Calculated properties

rutile TiO2 [P42/mnm], Fe atom occupying a Ti lattice site, charge +1, spin 3/2, about C2v symmetry, nucleus: Ti with 6 O at 1.92 to 2.02 Å, 2.94 Å from the atom with the most spin, mean of 2 alike / DD-PBE0 on HSE06 geometries (remark: this charge is never the stable one; the ground state is unsure) / N↑ − N↓ in the atom's Voronoi cell: 0.001 electrons
InGaZnO4 (amorphous, low density, 5.24 g/cm³), In atom (neighbours O at 2.04, 2.13, 2.14, 2.18 and 2.30 Å; nearest metal Zn at 3.14 Å; 3.21 Å from the defect) at interstitial H (charge +1; as a hydroxyl; nearest metals Zn at 2.5 Å, Zn at 2.6 Å, Zn at 2.6 Å, In at 2.7 Å and In at 3.2 Å) / DFT-r2SCAN (remark: not checked against measurements; a learned potential made the glass; includes a lasting rearrangement of the glass; without the cell's charged background, about 0.2 eV higher per unit of positive charge; with the core hole its sign may differ) / initial-state indium 1s core-electron binding energy minus its mean value in the film without defects: -0.10 eV / In 1s binding energy shift in the initial-state approximation, relative to the same atom without the defect: 0.29 eV
isolated neutral C–Tl atom pair, lowest-energy state found, zero impact parameter, as a function of c.m. collision energy / scalar-relativistic MP2 (remark: not checked against measurements; lacks spin-orbit coupling, which matters here) / closest-approach distance at 1 eV: 1.635 Å / closest-approach distance at 3 eV: 1.532 Å / closest-approach distance at 10 eV: 1.352 Å / closest-approach distance at 30 eV: 1.140 Å / closest-approach distance at 100 eV: 0.887 Å
elementary step MoCl4* → MoCl3* + Cl* on Cl-covered Mo(110) with 5.3 preadsorbed Cl atoms per nm², surface cell area 1.12 nm² / rev-vdW-DF2 (remark: this method missed its lab check on clean surfaces' barriers; the layer rearranges into a higher form than its reference, and a lower one may exist; it may split as it lands; further bonds break past the saddle) / ETS − EIS, with the adsorbed reactant as initial state: 0.63 eV
amorphous SiO2 with 1.4 free OH groups per square nanometre, reaction Si* + Hhfac(g) → Si(hfac)* + H* (on O) at a top Si atom (originally bonded to 4 O), 1.45 nm² surface cell / HSE06-D3(BJ)//r²SCAN+rVV10 (remark: not checked against measurements; a state may be metastable; one patch of a glass that a learned potential made; the site is in a strained three-membered ring; the surface is metastable, as it has a lower form) / reaction energy of the ligand uptake step: -1.41 eV
threefold-coordinated Si atom (Si_2O≡Si•) near the interface of La-doped HfO2/SiO2 on Si(001), 0.4 Å into the Si from interface 4, the lower (001) face of Si against SiO2, total charge 0, reaction: Si• + H2 → Si-H + H / r²SCAN+rVV10 (remark: one path at one site in one model; the released atom ends up bonded, not free; the same calculation in HSE06 missed its lab check) / forward activation energy: 1.03 eV / barrier height for the reverse reaction: 1.54 eV / reaction energy (negative = exothermic): -0.51 eV
gaseous Si(iBu)F3⁻, doublet, anion of: trifluoro(isobutyl)silane / ωB97X-D3(BJ) (remark: the ion is at best metastable) / min. Hirshfeld spin on one F atom: 0.03 / max. Hirshfeld spin on any one F atom: 0.10
amorphous HfSiO4, reaction Hf-O + HCl → Hf-Cl + H-O of one molecule with one Hf-O bond, mean over 3 typical bonds / rev-vdW-DF2 on r²SCAN+rVV10 geometries (remark: the same calculation in r2SCAN+rVV10 missed its lab check on reaction energies; a learned potential made the glass; the search is unsure in glasses with a metal; many such bonds gave no path; at some sites the attacked bond doesn't fully break) / E(product) − E(empty glass) − E(free molecule): 0.67 eV
CH3C(CH2)(O)C(CH2)CH2* + O* -> CH3C(CH2)(O)C(CH)CH2* + OH* on Ru (10-11) / RPBE//rev-vdW-DF2 (remark: not checked against measurements) / ΔE of reaction with adsorbates at infinite separation: 0.36 eV
gaseous SiI4 / PBE0-D3(BJ) / molecular dipole: 0.00 D / HOMO level: -7.71 eV / calculated HOMO/LUMO gap, ΔEH-L: 5.07 eV / vibrational zero-point energy: 10.8 kJ mol⁻¹ / molar entropy under standard conditions of pressure, 298 K: 401 J/(mol K) / harmonic vibrational frequency of the most intense IR band: 412 1/cm
(Dy, F) co-doped rutile TiO2 with 1 Dy replacing Ti and 1 F replacing O in 8 formula units, space group Cm, lowest-energy configuration sampled, fully relaxed at zero pressure, a ≤ b in the parent rutile frame / DFT-PBEsol (remark: the same calculation in r2SCAN+rVV10 missed its lab check; undoped rutile TiO2 comes out much too soft) / ω_soft (E ∥ a): 177 1/cm / soft-mode wavenumber along b: 177 1/cm / frequency of the soft mode polarized along c: 115 1/cm / soft-mode share of the a-axis lattice permittivity: 0.62 / proportion of the ionic dielectric response along b arising from the soft phonon: 0.62 / relative weight of the soft mode in the phonon part of the permittivity (E ∥ c): 0.25
β-Si3N4 [P63/m], Ti on Si's site next to interstitial H, charge -2, spin 1/2, about Cs symmetry, nucleus: Si with 4 N at 1.67 to 1.82 Å and 1 H at 1.75 Å, 2.84 Å from the atom with the most spin, mean of 2 alike / DFT-HSE06 (remark: the isotropic part lacks core polarization) / isotropic part of the ²⁹Si hyperfine tensor: -11.2 MHz / anisotropic part b of the silicon-29 hyperfine interaction (where A∥ = a + 2b): -0.89 MHz
the reaction Ti(N(CH3)2)2Cl2* + AlI3* → Ti(N(CH3)2)2Cl* + AlClI3* on Al-terminated Al3Ti(110) / harmonic transition-state theory on RPBE//rev-vdW-DF2 (remark: the program warned about an electronic state; only an estimate, as no saddle converged; further bonds break past the saddle) / log10 of the forward rate constant in s⁻¹ at 200 °C, per site at unit coverages: -2.3 / log10 of the forward rate constant in s⁻¹ at 300 °C, per site at unit coverages: 0.5 / log10 of the forward rate constant in s⁻¹ at 400 °C, per site at unit coverages: 2.5
H2NSO3⁻ dissolved in water, singlet; ligand, in any protonation state: sulfamate / ωB97M-V/SMD//B3LYP-D4 with no outer waters / HOMO energy: -9.889 eV / lowest unoccupied molecular orbital (LUMO) energy (state may be diffuse): 1.047 eV / Gibbs energy of solvation in a continuum solvent: -295.9 kJ mol⁻¹ / magnitude of the dipole moment with the center of mass as origin: 5.49 D
the aqueous equilibrium [TiO(SO4)(H2O)4] + HSO4⁻ + H⁺ ⇌ [Ti(SO4)2(H2O)4] + H2O, ligand, in any protonation state: sulfate / r²SCAN-D4/SMD//B3LYP-D4 with 12 explicit outer waters (remark: not checked against measurements, and ωB97M-V/SMD's mean absolute error on binding constants is 1.8 log units) / log10 equilibrium constant (25 °C): -3.1
CO at an selenium site in freestanding monolayer 2H-WSe2 / r²SCAN+rVV10 + SOC (remark: such values missed their lab check) / acceptor ionization energy (0/−): 0.76 eV / Ec − ε(0/−): 0.65 eV / position of the 0/-1 defect transition level relative to E_vac: -4.33 eV / ε(−/2−) − Ev: 1.94 eV / Ec − ε(−/2−): -0.53 eV / position of the -1/-2 defect transition level relative to E_vac: -3.15 eV
Ga-doped monoclinic Hf0.5Zr0.5O2 (P21/c) with Ga on 18.8% of cation sites and charge-compensating vacancies on 4.69% of O sites, zero stress, one Hf13Zr13Ga6O61 special quasirandom structure (SQS) / r²SCAN+rVV10 (remark: the cell is held, and may deform if free) / tr(ε^S)/3 (static, relative): 20.4 / lowest principal static dielectric constant at constant strain: 17.7 / middle principal static relative permittivity at fixed strain: 18.6 / highest principal static k value at fixed strain: 24.9
the gas-phase dissociative ionization e⁻ + CH3C≡CH → CH3CC⁺ (rearranged) + H + 2 e⁻, parent molecule: propyne / B2GP-PLYP-D3(BJ)//ωB97X-D3(BJ) (remark: this method's mean absolute error is over its lab check's limit) / Eth (thermochemical, 0 K): 14.35 eV
amorphous AlF3 (a-AlF3), reaction Al* + 3 F* + 2 HBr(g) → Al vacancy + AlFBr2(g) + 2 HF(g) at a top Al atom (originally bonded to 5 F), 1.39 nm² surface cell / ωB97M-V//r²SCAN+rVV10 (remark: r2SCAN+rVV10 missed its lab check on which materials etch; one site of one small amorphous model) / overall reaction energy per removed atom: 4.63 eV
gas-phase reaction PhMe → cyclo[C(CH2)CHCHCHCHCH] + H / CCSD(T)//PBE0-D3(BJ) / ΔrH(298 K): 375.6 kJ mol⁻¹
Sn(NMe2)4 adsorbed on bare monoclinic HfO2(-111), not dissociated, surface concentration 0.76E14 cm-2 / RPBE-D3//r²SCAN+rVV10 (remark: not checked against measurements) / adsorbate binding energy Eb (more negative = stronger binding): -2.68 eV
an isolated pair of neutral V and Te atoms, lowest electronic state found, relative to the separate atoms / scalar-relativistic CCSD(T) (remark: not checked against measurements) / interatomic potential at 0.4 Å: 3662.9 eV / interatomic potential at 0.45 Å: 2661.7 eV / interatomic potential at 0.5 Å: 1967.1 eV / interatomic potential at 0.6 Å: 1077.7 eV / interatomic potential at 0.7 Å: 629.1 eV / interatomic potential at 0.8 Å: 394.5 eV
gaseous BClBr⁻, singlet, anion of: bromochloroboron / ωB97X-D3(BJ) / vibrational zero-point energy: 0.072 eV
4H-SiC [P63mc], Li on Si's site, 4H polytype, quasi-cubic (k) Si site, charge -3, no free-carrier scattering, 1e20 defects/cm³ / HSE06 (partly with r²SCAN force constants) + T-matrix and Boltzmann transport (remark: the same calculation in r2SCAN missed its lab check on dopants that give free carriers; the defect's scattering is probably a little low) / phonon thermal conductivity normal to the c-axis at room temperature: 311 W m-1 K-1 / κph(300 K) along c: 265 W m-1 K-1
H-terminated Si(001)-(2×1) apart from the reaction site, with one Ge atom in the nearest equivalent top-layer site not bonded to the reaction site, reaction Cl* + H* → HCl(g) (recombinative desorption) at neighbouring atoms of two dimers in one row (Si-Cl and Si-H), 2.36 nm² surface cell / r²SCAN+rVV10 (remark: this method missed its lab check on barriers; a lower path may exist; the saddle may be that of another motion) / ΔE‡: 3.16 eV / Ea,rev (from adsorbed products): 0.04 eV / maximum uphill energy along the full pathway through desorption, from any state to any later one: 3.16 eV
one V atom on free-standing graphene with a divacancy whose 4 rim atoms are replaced by N, at the transition state for passing through / r²SCAN+rVV10 / perpendicular distance from the mid-plane of the sheet: 0.01 Å / net Bader charge of V: 1.53 e / Hirshfeld spin population of V, N↑ − N↓: 2.43 Bohr magnetons / total magnetic moment: 3 Bohr magnetons / d_min(V–N): 1.95 Å / structural deformation energy of the sheet: 0.67 eV
CH3CHCH2(ad) → CH3CCH2(ad) + H(ad) on β-Mo2N(001) (Mo/N-terminated) / r²SCAN+rVV10//rev-vdW-DF2 (remark: the same calculation in rev-vdW-DF2 missed its lab check) / ETS − EIS, with the adsorbed reactant as initial state: 0.48 eV / transition-state energy relative to the gas-phase reactant: -1.24 eV
gaseous RuMeCl2⁻, triplet, anion of: dichloro(methyl)ruthenium / r²SCAN-D4//ωB97X-D3(BJ) / Eel(quintet) − Eel(triplet): 0.44 eV
cubic C [Fd-3m], under uniaxial tension along [100], all other stress components relaxed / DFT-PBEsol (remark: not checked against measurements) / engineering strain corresponding to the ideal tensile strength: 37.5 %
Ta5B6 [Cmmm], r2SCAN structure, axes a < c < b / r²SCAN + SOC / product of bulk resistivity and electron mean free path for current along a, with constant mean free path: 12.5 ×10⁻¹⁶ Ω m² / b-axis ρ₀λ figure of merit in the constant-mean-free-path approximation: 13.5 ×10⁻¹⁶ Ω m² / product of bulk resistivity and electron mean free path for current along c, with constant mean free path: 14.5 ×10⁻¹⁶ Ω m² / ρλ (constant λ, from direction-averaged σ): 13.5 ×10⁻¹⁶ Ω m²
a free-standing (100) film of 4 cation layers cut from antipolar orthorhombic (Pbca) Hf0.5Zr0.5O2, indexed on a 10.0 × 5.2 × 5.1 Å cell, Hf and Zr in alternate planes, bare / HSE06 on r²SCAN+rVV10 geometries (remark: not checked against measurements; the k-mesh can miss a band edge) / ionization energy averaged over both surfaces: 8.13 eV / depth of the conduction band minimum below the vacuum level, averaged over both faces: 2.88 eV / calculated Eg (counting any surface states): 5.25 eV
silicon dangling bond with three oxygen back bonds near the interface between SiO2 and Si(001) (model 2), 2.6 Å into the amorphous SiO2 from interface 1, total charge 0, reaction: Si• + HF → Si-F + H / DFT-HSE06 (remark: one path at one site in one model; the released atom ends up bonded, not free; may include a change elsewhere in the stack; the reactants have a lower arrangement; not checked against measurements) / forward activation energy: 0.33 eV